Calculated properties

- bare C54-TiSi2(001), surface Si atom (bonded to 2 Si and 3 Ti, and to O of the adsorbate; 0.1 Å below the adsorbate-free surface's top heavy atom) beside reacted W(CO)6 (split into C6O5W (on Si and Ti) and O (on Si and Ti)), coverage 0.64 per nm²: r2SCAN+rVV10 (remark: the thin slab distorts; the surface is metastable, as it has a lower form; other products may be lower) minimum Si–Si bond length 2.43 Å, largest bond length d(Si–Si) 2.56 Å, Si-Ti bond length (min) 2.63 Å, d_max(Si–Ti) 2.78 Å, distance from surface Si to the bonded O atom of the adsorbate 1.78 Å
- amorphous In-Ga-Zn-O (In:Ga:Zn = 2:1:3), Zn atom (neighbours O at 1.90, 1.98, 1.99 and 2.04 Å; nearest metal Zn at 2.82 Å; 2.39 Å from the defect) at an O vacancy (charge +2; the missing O was bonded to 2 In and 1 Zn; nearest metals Zn at 2.4 Å, Zn at 2.6 Å, In at 2.7 Å, In at 3.0 Å and In at 3.1 Å): r2SCAN (remark: not checked against measurements; a learned potential made the glass; without the cell's charged background, about 0.2 eV higher per unit of positive charge; with the core hole its sign may differ) initial-state ΔBE(Zn 1s) vs. the Zn mean in the defect-free film 0.84 eV, initial-state chemical shift of the Zn 1s XPS binding energy from the same atom's defect-free value 0.44 eV
- reaction MoCl5(OH)(g) → MoCl4(OH)(g) + Cl(g): CCSD(T)//ωB97X-D3(BJ) (remark: not checked against measurements; some of this molecule's thresholds have a large triples correction) 0 K bond dissociation energy 1.32 eV
- tetragonal (P42/nmc) Hf0.5Zr0.5O2 with Sr on 6.25% of the cation sites and compensating vacancies on 3.12% of the O sites, clamped to the polar phase's (001) plane at +2% biaxial strain, in its own lowest orientation, one quasi-random Hf15Zr15Sr2O62 cell: r2SCAN+rVV10 (remark: the tetragonal cell is distorted, and is tetragonal only on average) Born effective charge Z* of Sr (average) 2.60 e, Born effective charge Z* of Hf (average) 5.19 e, Born effective charge Z* of Zr (average) 5.28 e, Born effective charge Z* of O (average) -2.62 e